DFT results

r2SCAN on HSE06 geometries run on baddeleyite (O2Zr), pair made of a fluorine interstitial and niobium on the zirconium site (F_i–Nb_Zr), charge +1, spin 1/2, about C1 symmetry, nucleus: O with 3 Zr at 2.07 to 2.17 Å and 1 O at 2.25 Å, 2.25 Å from the atom with the most spin (remark: a lower, rearranged state exists) finished: ¹⁷O quadrupole coupling constant = -2.64 MHz, spin density integrated over the atom's Voronoi cell = 0.195 electrons
HSE06 run on monoclinic HfO2 in #14, pair made of tungsten on the hafnium site and lanthanum on the hafnium site (W_Hf–La_Hf), charge +2, spin 1/2, about C1 symmetry, nucleus: O with 3 Hf at 2.04 to 2.14 Å, 2.83 Å from the atom with the most spin (remark: the sign means little, as η is near 1) finished: ¹⁷O quadrupole coupling constant = 0.72 MHz, EFG asymmetry parameter η = 0.95
DD-PBE0 on HSE06 geometries run on ordered Hf0.5Zr0.5O2 in #7, yttrium on the zirconium site (Y_Zr), polar orthorhombic phase, Hf and Zr in alternate (001) planes, charge +1, spin 1, about C1 symmetry, nucleus: O with 2 Zr at 2.07 to 2.15 Å and 1 Hf at 2.16 Å, 2.58 Å from the atom with the most spin (remark: a lower, rearranged state exists; the sign means little, as η is near 1) finished: ¹⁷O quadrupole coupling constant = 0.98 MHz
r2SCAN on HSE06 geometries run on α-Al2O3 in R-3c, C on O's site next to Y on Al's site, charge -1, spin 1/2, about C1 symmetry, nucleus: O with 4 Al at 1.85 to 1.96 Å, 2.65 Å from the atom with the most spin finished: ¹⁷O quadrupole coupling constant = 2.01 MHz, spin density integrated over the atom's Voronoi cell = 0.030 electrons